Within r²SCAN molecular dynamics, the recoil ejection of O from the surface of reconstructed bare monoclinic HfO2(001) (kick along the outward normal to the O atom, which has 3 O-Hf bonds to the surface and lies 1.59 Å below the highest atom, 1.06 nm² cell at 0 K, one trajectory after a recoil of 12.32 eV) is found to have a kinetic energy of the O along the normal (at 4.47 fs) of 11.49 eV, a kinetic energy of the O along the normal (at 9.2 fs) of 9.85 eV, a kinetic energy of the O along the normal (at 13.49 fs) of 7.91 eV, a kinetic energy of the O along the normal (at 19.48 fs) of 5.41 eV, a kinetic energy of the O along the normal (at 26.45 fs) of 4.11 eV and a kinetic energy of the O along the normal (at 33.08 fs) of 3.01 eV.